First-principles data

HSE06 predicts that NiCoZr (space group Cmcm) has a K0 of 182 GPa.
PBEsol gives chalcopyrite InAgS2 (-1.5% uniaxial deformation along [110]) a strain energy per atom of 0.878 meV/atom and a σ (uniaxial, tension positive) of -0.717 GPa.
r2SCAN gives Nb2Ta2CN (space group P3m1) a lattice parameter a of 3.120 Å, a unit cell dimension c of 9.790 Å, a ρ of 11.55 g/cm³ and a ⟨dNN⟩ of 2.180 Å.
r2SCAN+SOC predicts that Zn8IrCu3 (space group Pm-3m) has a density of states within about 0.4 eV of the Fermi energy of 0.350 states/eV per atom.
r2SCAN predicts that Pb2SrTe3 (space group Immm) has a Hill shear modulus of 22.59 GPa, a Young's modulus (Voigt–Reuss–Hill average) of 56.94 GPa, a Poisson's ratio from the Hill-averaged bulk and shear moduli of 0.260, a polycrystalline longitudinal sound velocity of 3.200 km/s and a S-wave velocity of the polycrystalline material of 1.822 km/s.
PBEsol gives PbSiGe2 (space group Amm2) (+1.6% uniaxial deformation along [100]) a density of states within about 0.2 eV of the Fermi energy of 0.084 states/eV per atom, a strain energy per atom of 1.545 meV/atom and a σ (uniaxial, tension positive) of 1.263 GPa.
r2SCAN+SOC predicts that Nb8Co4SnSb3 (space group Cm) (-1.2% biaxial strain in the (100) plane) has a density of states within about 0.4 eV of the Fermi energy of 0.760 states/eV per atom.
r2SCAN0 gives Ga2CaSr2P4 (space group P1) (+1.5% uniaxial deformation along [100]) a theoretical Eg (direct) of 2.761 eV.
DSH gives C8H10 (space group P2_1/c) (at 2 GPa) a theoretical Eg (direct) of 6.625 eV.
SevenNet-l3i5 (machine-learned potential) gives Al2Co2AuFeTi2 (space group P-4m2) (+1.5% biaxial strain parallel to (001)) (remark: doubtful: it relaxed to a cell whose proportions differ from the given one's by over 8%) a strain energy per atom of 2.563 meV/atom and an average in-plane normal stress (+ tensile, − compressive) of 2.128 GPa.
SOGGA11 predicts that L12 TiCo3 (space group Pm-3m) (+2.4% uniaxial strain along [111]) has a magnetization M of 0.7 Bohr magnetons per atom.
N12 gives ScTaNi4Ga2 (space group P-6m2) a density of states within about 0.2 eV of the Fermi energy of 0.675 states/eV per atom.
PET-OMat-S (machine-learned potential) gives Sn4PbTe5 (space group I4/m) a Hill shear modulus of 20.06 GPa, a Young's modulus (Voigt–Reuss–Hill average) of 51.08 GPa, a Poisson's ratio from the Hill-averaged bulk and shear moduli of 0.274, a polycrystalline longitudinal sound velocity of 3.132 km/s, a S-wave velocity of the polycrystalline material of 1.748 km/s and a Debye characteristic temperature from elastic data of 179.9 K.
PBEsol gives ReTa2S3Se3 (space group Cm) a density of states within about 0.2 eV of the Fermi energy of 0.363 states/eV per atom.
PBEsol gives CoPd4In5 (space group P4/mmm) a density of states within about 0.2 eV of the Fermi energy of 0.400 states/eV per atom, a spin polarisation of the electronic states near the Fermi level of -4.28 % and a largest atomic spin magnetic moment of 0.651 μB.
PBEsol predicts that Co3Hf2Y2 (space group R-3m) has a density of states within about 0.2 eV of the Fermi energy of 0.645 states/eV per atom.